We ran r²SCAN-D4/SMD//B3LYP-D4 on the aqueous cleavage of the Ge-Si bond of Ge(SiH3)2F-SiH3 (a cluster model of SiGe) by HF2⁻ (3 further explicit waters, etchant at 1 mol/L, direct path with no adduct) (remark: this method missed its lab check; ωB97M-V's barriers for Ge and SiGe are far above those from measured etch rates) and found that its Gibbs free energy barrier at 25 °C (largest rise from the reactants or any preceding minimum) is 139.1 kJ/mol and its log10(k_Eyring/s⁻¹) per bond at 25 °C with 1 mol/L etchant is -11.6.
When a C atom (bonded to 2 C and O) of intact adsorbed acetylacetone (enol) on monoclinic ZrO2(-111) hydroxylated to 4.5 bridged OH groups/nm² (0.75 nm⁻² coverage) is calculated with PBEsol ΔSCF on r²SCAN+rVV10 geometries (remark: not checked against measurements; at best metastable, as a reacted form is lower; a bond of the surface opens), the C 1s photoelectron peak shift on the binding-energy scale, measured from C bonded to O and 2 C in Hacac vapour with heavy neighbours 1.31, 1.38 and 1.49 Å away is -1.31 eV.
When gaseous VH2 (name: vanadium dihydride) is calculated with PBE0-D3(BJ)//ωB97X-D3(BJ) (remark: not checked against measurements), the IP_vert is 8.26 eV, the adiabatic ionisation energy to the rearranged cation is 6.75 eV, the EA (vertical) is 0.74 eV, the adiabatic electron affinity is 0.78 eV and the vertical electron detachment energy of the anion is 1.20 eV.
We ran HSE06-D3(BJ)//r²SCAN+rVV10 on the etch step (*Ge)2(*GeH)Si(OH) + H2O(g) → (*Ge)(*GeH)Si(OH)2 + *GeH (H2O breaking the Si-Ge back bond) on Si0.5Ge0.5(100)-(2×1):H (one H per dimer atom) (central Si with r(Si–O) = 1.66 Å and r(Si–Ge) = 2.39, 2.39, 2.46 Å before reaction, scissile bond 2.39 Å, A_cell = 1.22 nm²) (remark: r2SCAN+rVV10 missed its lab check on barriers; one random arrangement of the alloy) and found that its barrier height ΔE‡ above the adsorbed pre-reaction complex is 1.49 eV, its transition-state energy relative to the separated reactants is 0.99 eV and its reverse barrier height is 1.19 eV.